N on O's site with added F near the interface of amorphous HfO2 on amorphous In2O3, 5.5 Å into the amorphous In2O3 from interface 1
functional: r2SCAN
remark: one site in one model; includes a wider rearrangement of the stack; a lower state of another sort isn't counted; an unsure charge correction; its depth differs with its charge; not checked against measurements
F dissociation energy to interstitial F 5.8 Å into a-In2O3, E_F at the CBM of a-In2O3: 0.17 eV